Relaxed structures from a DFT study of these cases:
- C on Si's site with added H near the interface of SiO2 on Si0.75Ge0.25(001) strained to Si
- C on Si's site near the interface of SiO2 on Si0.75Ge0.25(001) strained to Si

They can include metastable forms and reference structures, such as a clean host or a free molecule. Learned potentials proposed many of the starting structures, and made any amorphous part.

A periodic cell (CGe20H6O69Si112), relaxed in HSE06:
208
Lattice="10.8886 0 0 0 10.8886 0 0.5327 0.1803 30.2467" pbc="T T T"
O 2.828 8.186 0.2
O 8.326 2.709 0.298
Si 4.425 4.117 0.645
Si 1.674 7.088 0.637
Si 1.3 1.267 0.733
Si 3.95 9.308 0.669
Si 7.253 1.557 0.794
Si 7.477 7.375 0.81
Si 9.167 9.106 0.783
Si 9.448 3.773 0.877
Si 2.838 5.409 1.878
Si 2.827 0.021 2.009
Si 8.335 5.519 2.019
Si 0.107 8.188 2.007
Si 5.596 8.196 1.979
Si 5.682 2.762 2.078
Si 8.297 10.844 2.127
Si 0.058 2.591 2.201
Si 1.515 4.058 3.34
Si 4.215 6.771 3.293
Si 4.215 1.398 3.357
Si 7.001 4.142 3.428
Si 9.708 6.802 3.428
Si 1.476 9.539 3.383
Si 6.861 9.545 3.442
Si 9.618 1.273 3.547
Si 2.879 2.754 4.746
Si 2.879 8.162 4.687
Si 8.317 2.75 4.806
Ge 0.157 5.393 4.796
Ge 5.538 5.441 4.776
Si 8.298 8.188 4.755
Ge 5.512 10.905 4.821
Ge 0.124 10.812 4.871
Ge 1.515 1.389 6.184
Ge 6.937 1.407 6.206
Si 9.667 4.043 6.215
Si 4.194 4.076 6.19
Ge 1.55 6.824 6.169
Ge 6.937 6.837 6.187
Si 4.154 9.491 6.173
Si 9.609 9.483 6.235
Si 8.308 5.423 7.546
Si 11.009 2.706 7.606
Si 5.554 2.756 7.576
Si 2.885 5.441 7.588
Si 11.004 8.146 7.556
Si 5.527 8.188 7.577
Si 2.839 10.861 7.559
Si 8.294 10.897 7.596
Si 4.182 1.377 8.88
Si 1.514 4.063 8.919
Si 6.958 4.08 8.927
Si 9.65 6.787 8.903
Si 1.47 9.501 8.916
Si 6.912 9.534 8.922
Si 9.632 1.369 9
Si 4.199 6.826 8.987
Si 8.291 8.157 10.236
Si 2.884 2.73 10.28
Ge 5.613 5.436 10.344
Ge 11.003 5.402 10.291
Si 2.799 8.188 10.338
Ge 5.514 10.913 10.284
Si 8.3 2.789 10.364
Ge 10.983 10.807 10.356
Ge 1.525 1.362 11.681
Ge 6.877 1.423 11.718
Si 4.218 4.064 11.696
Si 9.582 9.396 11.723
Si 4.148 9.564 11.687
Si 9.653 4.144 11.787
Ge 1.428 6.795 11.768
Ge 7.036 6.83 11.765
Si 11.03 2.72 13.033
Si 5.551 8.232 12.978
Si 8.207 10.809 12.974
Si 2.905 5.425 13.059
Si 2.815 10.868 13.128
Si 5.548 2.813 13.168
Si 10.741 7.934 13.216
Si 8.506 5.628 13.289
Si 9.592 1.286 14.218
Si 4.26 6.888 14.35
Si 1.35 9.386 14.329
Si 1.496 4.1 14.378
C 9.618 6.824 14.432
Si 6.932 9.447 14.401
Si 4.162 1.404 14.539
Si 7.016 4.196 14.503
Ge 10.923 5.601 15.578
Si 8.475 8.03 15.572
Si 10.886 10.781 15.573
Si 8.357 2.643 15.665
Si 2.818 8.178 15.679
Ge 5.752 5.758 15.84
Ge 5.59 10.873 15.849
Si 2.976 2.978 15.912
O 1.006 0.949 16.303
Si 10.04 3.751 16.832
Si 4.162 4.598 17.031
Si 1.745 6.602 17.012
Si 9.42 9.676 16.979
Si 7.286 1.121 17.089
Si 4.001 9.587 17.085
Si 0.749 2.12 17.392
O 2.283 2.656 17.422
Ge 7.056 7.167 17.399
O 2.903 5.555 17.515
O 8.299 10.774 17.5
H 3.092 10.511 17.816
H 9.601 4.14 18.181
O 4.984 3.964 18.291
O 9.941 8.906 18.329
O 6.79 1.988 18.386
O 1.065 7.191 18.363
Si 5.451 8.564 18.562
O 11.049 1.4 18.717
Si 6.289 3.384 19.044
O 7.518 4.45 19.1
Si 10.61 7.653 19.116
O 9.596 6.386 19.201
Si 8.011 5.991 19.348
O 5.981 9.873 19.42
O 4.905 7.508 19.709
Si 10.853 1.323 20.314
O 5.809 3.099 20.543
O 11.043 8.181 20.579
O 9.281 1.259 20.737
O 0.643 10.829 20.84
O 0.643 2.649 20.899
O 7.746 6.281 20.938
Si 5.634 10.426 20.908
O 4.621 0.79 20.959
O 3.234 2.976 21.229
Si 4.625 7.662 21.307
Si 4.692 2.342 21.42
Si 10.904 9.492 21.512
O 1.59 4.992 21.63
O 3.098 7.235 21.612
O 7.006 10.935 21.568
O 4.928 9.205 21.709
Si 8.565 0.281 21.825
Si 1.768 3.373 21.789
O 9.321 9.742 21.757
O 5.569 6.715 22.2
Si 7.049 6.105 22.393
Si 2.354 6.114 22.507
O 5.208 2.52 22.944
O 6.972 4.552 22.86
O 0.744 9.246 22.922
O 8.736 0.915 23.291
O 1.51 2.85 23.29
O 3.466 5.29 23.344
O 1.376 6.806 23.578
O 7.784 6.94 23.572
Si 6.185 3.487 23.801
H 1.942 3.27 24.038
Si 0.68 8.159 24.113
O 10.056 7.806 24.485
O 7.192 2.549 24.64
Si 8.085 1.206 24.73
O 5.303 4.321 24.871
Si 3.91 5.124 24.875
Si 8.628 7.241 24.92
O 7.181 10.815 25.184
O 1.409 8.746 25.411
O 2.721 4.24 25.547
O 4.078 6.566 25.561
O 9.314 1.473 25.744
O 8.794 5.853 25.753
O 7.956 8.376 25.873
O 5.441 8.828 25.985
Si 6.885 9.558 26.17
H 2.874 10.655 26.168
O 0.763 2.697 26.409
Si 2.149 9.474 26.647
Si 4.534 7.658 26.663
Si 10.153 2.251 26.875
Si 2.036 3.583 26.856
O 9.366 3.633 27.222
Si 8.992 5.216 27.228
O 3.215 8.389 27.255
O 3.138 2.647 27.568
O 5.33 4.148 27.663
O 6.924 10.179 27.675
O 1.625 4.779 27.848
O 5.37 6.832 27.789
O 1.059 9.948 27.751
O 5.368 1.444 28.008
O 7.61 5.409 28.034
O 10.196 6.039 27.962
O 10.336 1.187 28.092
Si 4.584 2.832 28.261
Si 6.032 5.456 28.337
Si 6.16 0.233 28.75
Si 0.586 5.533 28.824
Si 11.028 10.776 28.793
O 9.941 9.765 29.455
O 1.397 6.723 29.554
H 7.733 7.306 29.624
O 5.12 10.198 29.581
O 7.226 0.942 29.728
O 4.421 3.147 29.841
O 10.911 4.469 29.89
O 5.796 5.362 29.945
H 2.404 2.419 30.048
O 1.007 0.372 30.061

A periodic cell (CGe20H6O69Si112), relaxed in HSE06:
208
Lattice="10.8886 0 0 0 10.8886 0 0.5327 0.1803 30.2467" pbc="T T T"
O 2.828 8.186 0.198
O 8.326 2.708 0.295
Si 4.426 4.118 0.644
Si 1.674 7.087 0.635
Si 1.299 1.267 0.732
Si 3.949 9.308 0.666
Si 7.253 1.557 0.792
Si 7.476 7.375 0.809
Si 9.167 9.106 0.783
Si 9.447 3.772 0.874
Si 2.838 5.408 1.876
Si 2.827 0.021 2.006
Si 8.335 5.518 2.015
Si 0.107 8.188 2.005
Si 5.595 8.196 1.979
Si 5.682 2.761 2.076
Si 8.296 10.844 2.126
Si 0.056 2.589 2.2
Si 1.514 4.057 3.337
Si 4.213 6.771 3.292
Si 4.214 1.397 3.354
Si 7.002 4.141 3.425
Si 9.708 6.8 3.424
Si 1.476 9.539 3.38
Si 6.86 9.546 3.441
Si 9.616 1.272 3.546
Si 2.878 2.753 4.742
Si 2.876 8.161 4.686
Si 8.315 2.749 4.806
Ge 0.157 5.393 4.794
Ge 5.539 5.44 4.772
Si 8.296 8.185 4.751
Ge 5.511 10.906 4.821
Ge 0.123 10.811 4.869
Ge 1.514 1.388 6.181
Ge 6.935 1.408 6.208
Si 9.666 4.042 6.212
Si 4.194 4.075 6.184
Ge 1.546 6.824 6.17
Ge 6.935 6.836 6.185
Si 4.152 9.491 6.171
Si 9.607 9.479 6.229
Si 8.307 5.421 7.543
Si 11.008 2.705 7.603
Si 5.55 2.759 7.577
Si 2.887 5.44 7.582
Si 10.998 8.145 7.558
Si 5.525 8.187 7.575
Si 2.837 10.861 7.557
Si 8.292 10.89 7.589
Si 4.18 1.377 8.878
Si 1.518 4.063 8.911
Si 6.955 4.085 8.927
Si 9.642 6.785 8.906
Si 1.469 9.5 8.915
Si 6.91 9.532 8.921
Si 9.631 1.358 8.989
Si 4.197 6.825 8.985
Si 8.271 8.144 10.248
Si 2.884 2.731 10.277
Si 8.294 2.773 10.345
Ge 11.011 5.404 10.281
Si 2.797 8.186 10.337
Ge 5.511 10.912 10.281
Ge 5.624 5.453 10.353
Ge 10.98 10.803 10.355
Ge 1.525 1.36 11.68
Ge 6.873 1.421 11.716
Si 4.219 4.069 11.692
Si 9.666 4.114 11.746
Si 7.001 6.855 11.726
Si 9.577 9.392 11.724
Si 4.149 9.561 11.685
Ge 1.425 6.797 11.771
Si 11.031 2.718 13.032
Si 5.564 8.221 12.958
Si 8.207 10.81 12.972
Si 2.905 5.425 13.056
Si 2.818 10.867 13.127
Si 5.532 2.803 13.166
Ge 8.46 5.621 13.241
Si 10.748 7.947 13.224
Si 9.59 1.286 14.217
Si 4.267 6.886 14.341
Si 1.358 9.395 14.332
Si 1.492 4.107 14.377
Si 6.937 9.441 14.395
Si 4.154 1.4 14.541
Si 6.978 4.171 14.521
C 9.648 6.863 14.46
Ge 10.924 5.616 15.58
Si 8.486 8.043 15.58
Si 10.887 10.785 15.577
Si 8.355 2.642 15.665
Si 2.825 8.177 15.674
Ge 5.745 5.759 15.848
Ge 5.593 10.869 15.843
Si 2.972 2.983 15.913
O 1.002 0.963 16.3
Si 10.034 3.764 16.827
Si 4.155 4.603 17.04
Si 1.746 6.606 17.013
Si 9.42 9.686 16.989
Si 7.285 1.123 17.089
Si 4.006 9.584 17.082
Si 0.743 2.132 17.392
O 2.278 2.667 17.424
Ge 7.062 7.169 17.397
O 2.897 5.558 17.527
O 8.3 10.784 17.511
H 3.095 10.51 17.811
H 9.592 4.145 18.177
O 4.977 3.967 18.297
O 9.938 8.915 18.339
O 6.78 1.991 18.382
O 1.065 7.207 18.36
Si 5.454 8.564 18.561
O 11.045 1.409 18.715
Si 6.286 3.387 19.046
O 7.515 4.452 19.1
Si 10.61 7.659 19.118
O 9.598 6.389 19.2
Si 8.013 5.992 19.347
O 5.981 9.874 19.42
O 4.91 7.507 19.709
Si 10.851 1.326 20.312
O 5.81 3.099 20.546
O 11.044 8.18 20.583
O 9.279 1.261 20.736
O 0.64 10.83 20.835
O 0.643 2.648 20.903
O 7.749 6.281 20.937
Si 5.634 10.427 20.908
O 4.62 0.79 20.96
O 3.234 2.975 21.229
Si 4.627 7.662 21.306
Si 4.692 2.342 21.421
Si 10.903 9.494 21.511
O 1.59 4.991 21.632
O 3.101 7.234 21.61
O 7.005 10.937 21.568
O 4.929 9.204 21.708
Si 8.564 0.283 21.824
Si 1.768 3.373 21.792
O 9.32 9.744 21.756
O 5.572 6.715 22.199
Si 7.051 6.105 22.392
Si 2.354 6.115 22.506
O 5.207 2.521 22.946
O 6.974 4.553 22.86
O 0.743 9.252 22.922
O 8.737 0.917 23.29
O 1.512 2.85 23.293
O 3.466 5.292 23.344
O 1.376 6.811 23.575
O 7.788 6.94 23.57
Si 6.185 3.488 23.801
H 1.943 3.272 24.04
Si 0.682 8.163 24.112
O 10.058 7.809 24.486
O 7.192 2.55 24.64
Si 8.085 1.207 24.73
O 5.304 4.324 24.87
Si 3.91 5.126 24.875
Si 8.63 7.243 24.919
O 7.182 10.816 25.182
O 1.413 8.75 25.408
O 2.722 4.24 25.546
O 4.076 6.568 25.562
O 9.314 1.474 25.744
O 8.796 5.854 25.751
O 7.956 8.377 25.872
O 5.442 8.829 25.982
Si 6.886 9.559 26.168
H 2.872 10.663 26.169
O 0.763 2.698 26.407
Si 2.15 9.479 26.646
Si 4.534 7.661 26.662
Si 10.153 2.252 26.875
Si 2.036 3.584 26.854
O 9.366 3.634 27.221
Si 8.992 5.217 27.226
O 3.217 8.395 27.255
O 3.138 2.648 27.568
O 5.329 4.15 27.661
O 1.056 9.949 27.748
O 6.924 10.18 27.674
O 1.624 4.781 27.846
O 5.37 6.834 27.788
O 5.368 1.445 28.006
O 7.609 5.411 28.031
O 10.195 6.04 27.962
O 10.336 1.188 28.092
Si 4.584 2.833 28.259
Si 6.032 5.457 28.336
Si 6.16 0.233 28.748
Si 0.586 5.532 28.823
Si 11.028 10.777 28.792
O 9.941 9.767 29.455
O 1.397 6.723 29.553
H 7.732 7.307 29.624
O 5.119 10.198 29.578
O 7.225 0.941 29.727
O 4.422 3.147 29.841
O 10.912 4.467 29.888
O 5.795 5.363 29.944
H 2.405 2.422 30.05
O 1.01 0.371 30.058

A periodic cell (CGe20H7O69Si112, charge -3), relaxed in r2SCAN:
209
Lattice="10.8886 0 0 0 10.8886 0 0.5327 0.1803 30.2467" pbc="T T T"
O 2.801 8.232 0.114
O 8.317 2.738 0.222
Si 1.655 7.142 0.619
Si 1.303 1.332 0.746
Si 4.389 4.127 0.67
Si 3.924 9.335 0.652
Si 7.25 1.601 0.788
Si 7.458 7.423 0.806
Si 9.14 9.133 0.776
Si 9.422 3.797 0.867
Si 2.796 5.439 1.853
Si 2.825 0.06 1.986
Si 8.317 5.548 1.984
Si 0.076 8.23 1.987
Si 5.558 8.236 1.96
Si 5.676 2.798 2.076
Si 8.278 10.873 2.109
Si 10.91 2.62 2.193
Si 4.191 1.446 3.341
Si 1.486 4.088 3.321
Si 4.169 6.82 3.269
Si 6.995 4.186 3.415
Si 9.667 6.852 3.399
Si 1.459 9.576 3.357
Si 6.834 9.579 3.424
Si 9.572 1.317 3.545
Si 2.851 2.793 4.714
Ge 5.496 5.474 4.749
Si 2.84 8.195 4.658
Si 8.264 8.225 4.715
Ge 5.471 0.041 4.8
Si 8.277 2.797 4.792
Ge 0.098 5.426 4.763
Ge 0.089 10.843 4.848
Ge 1.495 6.864 6.144
Ge 1.487 1.429 6.165
Ge 6.891 1.452 6.189
Si 4.152 4.11 6.175
Si 9.616 4.09 6.207
Ge 6.902 6.886 6.168
Si 4.105 9.522 6.155
Si 9.561 9.515 6.209
Si 2.818 5.46 7.547
Si 8.249 5.455 7.529
Si 5.463 8.216 7.547
Si 10.941 8.179 7.531
Si 2.798 10.887 7.542
Si 5.496 2.786 7.563
Si 10.967 2.752 7.565
Si 8.247 10.931 7.56
Si 4.132 1.407 8.88
Si 9.577 1.439 8.944
Si 1.483 4.074 8.903
Si 6.896 4.118 8.912
Si 9.589 6.824 8.887
Si 4.103 6.865 8.935
Si 1.415 9.536 8.892
Si 6.856 9.566 8.882
Si 8.217 8.197 10.204
Si 2.836 2.745 10.301
Si 8.258 2.837 10.343
Ge 10.952 5.411 10.255
Ge 5.474 5.451 10.291
Si 2.724 8.209 10.322
Ge 5.466 10.929 10.279
Ge 10.933 10.898 10.296
Si 9.512 9.517 11.623
Ge 1.461 1.4 11.72
Ge 6.84 1.468 11.699
Si 4.146 4.09 11.742
Ge 6.875 6.866 11.668
Si 4.072 9.588 11.678
Si 9.609 4.186 11.787
Ge 1.353 6.801 11.759
Si 5.456 8.255 12.98
Si 8.172 10.874 12.975
Si 10.998 2.789 13.096
Si 2.806 5.424 13.125
Si 8.346 5.703 13.143
Si 10.617 8.046 13.056
Si 5.532 2.834 13.185
Si 2.76 10.865 13.157
C 9.284 7.099 14.121
Si 9.605 1.29 14.259
Si 1.315 9.282 14.306
Si 4.219 6.87 14.378
Si 6.816 9.544 14.372
Si 1.489 4.077 14.547
Si 7.07 4.192 14.507
Si 4.16 1.413 14.561
H 9.941 6.5 14.797
Si 8.336 8.152 15.458
Si 10.911 10.706 15.546
Si 8.415 2.63 15.759
Ge 5.766 5.715 15.82
Si 2.717 8.038 15.752
Ge 5.537 10.889 15.903
Si 3.024 2.952 15.956
Ge 11.068 5.335 16.083
O 1.159 0.724 16.31
Si 9.44 9.609 16.939
Si 7.327 1.055 17.126
Si 10.163 3.433 17.119
Si 4.273 4.54 17.1
Si 3.945 9.513 17.072
Si 1.89 6.378 17.263
Ge 7.07 7.154 17.361
Si 0.895 1.834 17.46
O 2.387 2.492 17.462
O 8.338 10.701 17.539
O 3.222 5.575 17.836
H 3.087 10.393 17.917
O 5.134 3.788 18.269
O 10.021 8.799 18.261
O 6.944 1.866 18.514
H 9.73 3.633 18.523
Si 5.437 8.5 18.518
O 1.232 7.134 18.576
O 0.503 1.023 18.82
Si 6.432 3.298 19.072
O 7.616 4.412 19.104
Si 10.684 7.595 19.129
O 9.666 6.322 19.213
Si 8.067 5.975 19.308
O 5.976 9.823 19.385
O 4.899 7.477 19.72
Si 11.008 1.179 20.366
O 5.934 3.083 20.591
O 10.996 8.154 20.629
O 9.404 1.14 20.69
O 0.732 2.57 20.892
O 7.768 6.276 20.914
Si 5.68 10.39 20.868
O 4.692 0.778 20.966
O 0.749 10.756 21.093
O 3.329 2.97 21.208
Si 4.638 7.647 21.306
Si 4.785 2.329 21.425
O 7.074 10.886 21.504
O 1.648 4.946 21.613
Si 10.933 9.404 21.635
O 3.108 7.239 21.668
O 4.971 9.189 21.711
Si 8.621 0.253 21.81
Si 1.851 3.328 21.764
O 9.361 9.707 21.914
O 5.577 6.682 22.195
Si 7.07 6.098 22.364
Si 2.401 6.057 22.516
O 7.022 4.548 22.863
O 5.26 2.509 22.971
O 0.782 9.09 23.029
O 8.726 1.004 23.232
O 1.612 2.808 23.276
O 3.538 5.236 23.326
O 1.415 6.657 23.643
O 7.777 6.952 23.558
Si 6.233 3.495 23.818
H 2.028 3.252 24.022
Si 0.705 7.995 24.202
O 10.077 7.636 24.538
Si 8.125 1.221 24.708
O 7.232 2.57 24.685
O 5.359 4.34 24.889
Si 3.957 5.129 24.876
Si 8.596 7.192 24.935
O 7.236 10.81 25.14
O 2.761 4.258 25.549
O 4.105 6.592 25.53
O 1.405 8.564 25.521
O 9.381 1.456 25.697
O 8.662 5.795 25.763
O 7.988 8.38 25.867
O 5.476 8.844 25.944
H 2.838 10.571 26.061
Si 6.92 9.574 26.156
O 0.783 2.734 26.373
Si 4.589 7.668 26.648
Si 2.166 9.417 26.67
Si 10.187 2.248 26.854
Si 2.056 3.607 26.859
O 9.358 3.604 27.194
Si 8.973 5.183 27.239
O 3.289 8.396 27.281
O 3.144 2.647 27.557
O 6.945 10.21 27.649
O 5.316 4.168 27.651
O 5.454 6.838 27.74
O 1.644 4.806 27.843
O 1.104 9.951 27.762
O 10.209 6.033 27.879
O 5.379 1.456 27.962
O 10.381 1.188 28.058
O 7.629 5.349 28.107
Si 4.591 2.837 28.261
Si 6.042 5.452 28.361
Si 6.164 0.252 28.742
Si 0.58 5.562 28.811
Si 11.062 10.79 28.806
O 9.952 9.797 29.431
O 1.374 6.776 29.511
O 5.109 10.209 29.537
H 7.676 7.354 29.621
O 7.222 0.98 29.705
O 4.437 3.138 29.836
O 10.879 4.497 29.852
O 5.744 5.387 29.947
O 1.05 0.413 30.043
H 2.349 2.511 30.047

A periodic cell (CGe20H7O69Si112, charge -1), relaxed in r2SCAN:
209
Lattice="10.8886 0 0 0 10.8886 0 0.5327 0.1803 30.2467" pbc="T T T"
O 2.841 8.18 0.147
O 8.353 2.694 0.249
Si 4.44 4.111 0.643
Si 1.683 7.087 0.6
Si 3.957 9.306 0.632
Si 1.309 1.268 0.713
Si 9.172 9.094 0.75
Si 7.272 1.555 0.769
Si 9.469 3.762 0.84
Si 7.489 7.362 0.76
Si 2.845 5.402 1.847
Si 5.612 8.189 1.935
Si 2.849 0.021 1.974
Si 8.357 5.508 1.971
Si 0.127 8.187 1.969
Si 5.713 2.76 2.061
Si 8.317 10.836 2.095
Si 0.076 2.591 2.18
Si 4.248 1.383 3.325
Si 1.54 4.048 3.317
Si 4.241 6.76 3.257
Si 1.501 9.531 3.348
Si 7.039 4.134 3.402
Si 9.742 6.781 3.381
Si 6.885 9.529 3.408
Si 9.645 1.257 3.519
Si 2.912 2.738 4.711
Ge 5.573 5.431 4.742
Si 2.908 8.151 4.653
Si 8.336 8.163 4.707
Si 8.349 2.735 4.781
Ge 0.187 5.382 4.768
Ge 0.155 10.798 4.841
Ge 5.543 10.891 4.792
Ge 1.558 1.367 6.147
Ge 1.589 6.805 6.135
Ge 6.99 6.816 6.145
Si 4.19 9.475 6.141
Ge 6.972 1.389 6.178
Si 9.709 4.021 6.185
Si 4.236 4.054 6.151
Si 9.648 9.447 6.191
Si 2.933 5.421 7.547
Si 8.352 5.4 7.515
Si 0.16 8.121 7.527
Si 5.588 8.172 7.523
Si 2.878 10.846 7.532
Si 8.33 10.855 7.544
Si 0.167 2.677 7.569
Si 5.59 2.737 7.55
Si 9.685 1.3 8.935
Si 4.223 1.356 8.863
Si 1.564 4.037 8.875
Si 7.007 4.053 8.898
Si 4.285 6.8 8.922
Si 9.693 6.764 8.877
Si 1.52 9.474 8.889
Si 6.944 9.521 8.896
Ge 11.06 5.368 10.247
Si 8.328 8.144 10.203
Si 2.925 2.712 10.261
Si 8.34 2.691 10.281
Ge 5.682 5.43 10.319
Si 2.917 8.174 10.264
Ge 11.021 10.764 10.336
Ge 5.548 10.894 10.281
Ge 1.577 1.313 11.649
Ge 1.58 6.763 11.635
Ge 6.934 1.379 11.717
Si 4.295 4.043 11.658
Si 9.714 4.005 11.659
Si 9.622 9.351 11.712
Si 4.208 9.533 11.702
Ge 7.103 6.821 11.754
Si 11.08 2.652 13.006
Si 2.988 5.406 13.014
Si 10.914 7.847 13.045
Si 5.636 8.239 13.021
Si 8.232 10.757 13.008
Si 8.617 5.482 13.103
Si 2.843 10.848 13.139
Si 5.608 2.812 13.157
C 9.966 6.487 14.035
Si 9.598 1.273 14.226
Si 1.619 4.013 14.308
Si 4.286 6.899 14.344
Si 1.312 9.383 14.319
Si 4.184 1.447 14.544
Si 7.067 4.249 14.47
Si 6.884 9.539 14.527
H 9.347 7.117 14.729
Ge 11.062 5.479 15.423
Si 8.36 2.685 15.643
Si 2.818 8.215 15.644
Si 10.806 10.734 15.63
Si 3.026 2.986 15.917
Ge 5.765 5.781 15.855
Ge 5.56 10.965 15.907
Si 8.214 8.313 15.965
O 0.974 0.926 16.291
Si 10.073 3.766 16.791
Si 1.689 6.643 16.922
Si 4.125 4.674 17.046
Si 7.248 1.28 17.148
Si 3.904 9.68 17.083
Si 9.251 9.883 17.188
Si 0.749 2.104 17.381
O 2.289 2.636 17.401
O 2.847 5.622 17.498
Ge 6.813 7.284 17.545
H 2.917 10.602 17.713
O 8.371 0.272 17.789
H 9.621 4.279 18.099
O 0.919 7.264 18.219
O 6.63 2.173 18.365
O 4.877 4.172 18.412
O 9.897 9.125 18.515
O 11.112 1.39 18.741
Si 5.206 8.598 18.65
Si 6.2 3.545 19.093
Si 10.546 7.755 19.094
O 7.467 4.564 19.158
O 9.492 6.518 19.188
Si 7.912 6.129 19.373
O 5.859 9.87 19.498
O 4.59 7.608 19.824
Si 10.859 1.308 20.324
O 5.763 3.188 20.598
O 11.092 8.161 20.576
O 9.279 1.225 20.727
O 0.598 2.651 20.943
O 0.659 10.828 20.89
O 4.614 0.836 21.035
O 7.682 6.408 20.981
Si 5.594 10.444 20.986
O 3.192 2.998 21.27
Si 4.491 7.733 21.433
Si 4.664 2.396 21.463
Si 10.925 9.463 21.518
O 7.004 10.919 21.599
O 1.542 5.011 21.662
Si 8.573 0.252 21.822
Si 1.72 3.388 21.821
O 2.977 7.336 21.833
O 4.89 9.255 21.85
O 9.336 9.713 21.778
O 5.465 6.722 22.235
Si 6.97 6.166 22.411
Si 2.271 6.107 22.6
O 6.965 4.599 22.857
O 0.763 9.189 22.934
O 5.177 2.575 22.995
O 8.753 0.91 23.287
O 1.464 2.878 23.333
O 3.421 5.266 23.376
O 7.673 7.001 23.616
O 1.264 6.714 23.705
Si 6.196 3.532 23.811
H 1.962 3.268 24.058
Si 0.628 8.134 24.145
O 9.976 7.87 24.48
O 7.211 2.574 24.628
Si 8.082 1.21 24.714
O 5.344 4.39 24.895
Si 3.913 5.128 24.895
Si 8.57 7.265 24.933
O 7.161 10.821 25.158
O 1.358 8.719 25.448
O 2.765 4.191 25.564
O 4.031 6.583 25.574
O 8.777 5.859 25.732
O 9.3 1.457 25.754
O 7.919 8.374 25.928
O 5.407 8.856 25.972
H 2.853 10.646 26.111
Si 6.858 9.576 26.16
O 0.753 2.689 26.402
Si 2.131 9.485 26.639
Si 4.512 7.681 26.664
Si 10.14 2.253 26.873
Si 2.03 3.568 26.858
O 9.354 3.64 27.204
Si 8.973 5.222 27.208
O 3.201 8.417 27.272
O 3.104 2.625 27.607
O 5.268 4.175 27.651
O 1.062 9.996 27.744
O 6.924 10.2 27.659
O 1.617 4.804 27.802
O 5.363 6.859 27.784
O 5.375 1.466 27.969
O 7.583 5.398 28.006
O 10.172 6.049 27.951
O 10.32 1.213 28.112
Si 4.567 2.835 28.259
Si 6.008 5.468 28.323
Si 6.154 0.252 28.726
Si 0.58 5.542 28.793
Si 11.015 10.793 28.793
O 9.928 9.759 29.417
O 1.391 6.738 29.515
O 5.102 10.212 29.536
H 7.751 7.304 29.57
O 7.226 0.95 29.704
O 4.447 3.122 29.848
O 10.935 4.448 29.846
O 5.793 5.367 29.933
H 2.384 2.407 29.995
O 0.983 0.361 30.08
